Task: estimate the r2SCAN result for NaIrIn4 [Fmmm].
Answer: volume 23.7 Å³ per atom

Task: estimate the r2SCAN result for CuTiS2 [Pnma] (no spin).
Answer: volume 16.2 Å³ per atom

Q: What does r2SCAN+rVV10 give for Ag2CuSbS3 [Cc]?
A: The volume is 20.9 Å³ per atom.

Task: estimate the r2SCAN result for ZrBeP [P63/mmc].
Answer: volume 13.7 Å³ per atom

Q: What does r2SCAN give for FeVF6 [P21/c]?
A: The volume is 12.9 Å³ per atom.

Task: estimate the r2SCANh result for KMnO2 [P21/m].
Answer: volume 13.7 Å³ per atom

Q: What does r2SCAN give for A15 Mo3Ge [Pm-3n]?
A: The volume is 15.0 Å³ per atom.

Q: What does r2SCAN give for SrUO4 [R-3m]?
A: The volume is 13.7 Å³ per atom.